LiAlO2 (P41212); DFT-r2SCAN; ε_∞ (r2SCAN): 2.61
HfSeS (#11); DFT-r2SCAN; ε_∞ (r2SCAN): 8.43; vs lab value: HfSeS (CdI2 type, P-3m1): electronic permittivity 9.8 (in the basal plane, 298 K, infrared reflectance)
Lu4Sr3O9 (#12); DFT-r2SCAN; ε_∞ (r2SCAN): 3.88
TaRhO4 (#109); DFT-r2SCAN; ε_∞ (r2SCAN): 7.59